Calculated properties

rutile niobium(IV) oxide by PBEsol => formation enthalpy -2.62 eV/atom; vs experiment: formation enthalpy -797 kJ/mol (rutile type)